Computed values

Task: estimate the HSE06 result for Ag substituting for Pt in Pt2PdSi4 in R-3m (1 in 8).
Answer: density of states N(E) averaged over approximately E_F ± 0.4 eV 0.254 states/eV per atom

Q: What does PBEsol give for ordered Hf₀.₅Ti₀.₅As₀.₅P₀.₅ in P6₃mc?
A: The density of states N(E) averaged over approximately E_F ± 0.4 eV is 0.327 states/eV per atom.

Q: What does r2SCAN give for a neutral Au interstitial in Pd11Au4In9 in Cmmm (48-atom cell)?
A: The maximum displacement of a host atom from its unrelaxed position is 0.332 Å.

Task: estimate the SevenNet-l3i5 (machine-learned potential) result for a neutral nitrogen monovacancy (V_N) (site 2 of 2) in Zr₈In₂C₃N₃ in P-3m1 (48 atoms per supercell, pure elements as reference).
Answer: formation energy E_f 3.23 eV

Task: estimate the EAM (force field) result for intermetallic Cu₅AgAl₉ in C2.
Answer: mean atomic volume 15.2 A^3/atom

Q: What does BEEF-vdW give for intermetallic W₂RuPt(100) surface in I4/mmm (3.9 Å thick film) (remark: doubtful: it includes the strain energy of another functional's geometry)?
A: The E_surf is 3.00 J/m2.

Q: What does r2SCAN give for Bi₃SeS₃(010) surface in P2₁/m (9.6 Å thick film)?
A: The electron work function is 3.89 eV.

Task: estimate the PBEsol result for an oxygen atom occupying a nitrogen lattice site (O_N) (next to 3 Hf and 3 V) in hafnium titanium vanadium nitride Hf₂TiVN₄ in R-3m (x_O = 6.25%).
Answer: density of states N(E) averaged over approximately E_F ± 0.4 eV 0.401 states/eV per atom, total magnetization of the cell 0.088 μB and spin polarisation in the vicinity of the Fermi level -3.55 %

Task: estimate the HSE06 result for W substituting for Pu in PuIr2 in Fd-3m (1 in 8) (remark: doubtful: the cells may be in different spin or electronic states, so their differences needn't come from the stated change).
Answer: density of states N(E) averaged over approximately E_F ± 0.4 eV 0.623 states/eV per atom, spin polarisation in the vicinity of the Fermi level 19.17 %, total magnetization of the cell 35.58 μB and largest local magnetic moment (spin contribution) 4.857 μB

Task: estimate the PBEsol result for Li₂BaGeO₄(100) surface in I-42m (5.4 Å thick film).
Answer: electron affinity 2.67 eV

Task: estimate the HSE06 result for the (001) surface of copper manganese selenide Cu₄MnSe₄ in I-42m (16.7 Å thick film).
Answer: theoretical bandgap 0.00 eV

Q: What does PBEsol+DMFT give for intermetallic Fe₂Al(100) surface in I4/mmm (4.3 Å thick film)?
A: The largest long-lived d-shell local moment in the paramagnetic state is 2.558 μB and the largest instantaneous d-shell magnetic moment is 2.742 μB.